Crystal, Space group, Functional, Density [g/cc], Formation energy with respect to competing phases [meV/atom], Cohesive energy per atom [eV/atom]
K2LiAlP2, Ibam, r2SCAN, 2.09, -75, 3.07